When O_i point defect near the interface of a-Al2O3 on a-InGaZn4O7 (interface 1, depth 5.7 Å into a-InGaZn4O7, CN(Ga) = 1 and CN(Zn) = 2 for charge +1, CN(Ga) = 3 for charge -2) is calculated with TASK (remark: one site in one model; the glass itself may hold the carrier; the defect moves or rebonds away from this site; the same calculation in HSE06 missed its lab check), the (+1/0) charge transition level above the VBM of amorphous InGaZn4O7 is 0.12 eV.
We ran TASK on N on O's site with added H near the interface of amorphous HfO2 on amorphous InGaZn4O7 (6.7 Å into the amorphous InGaZn4O7 from interface 1) (remark: one site in one model; the glass itself may hold the carrier; the passivant doesn't stay bonded at the defect; includes a wider rearrangement of the stack; an unsure charge correction; its depth differs with its charge; the same calculation in HSE06 missed its lab check) and found that its (+6/0) charge transition level above the VBM of amorphous InGaZn4O7 is 0.80 eV.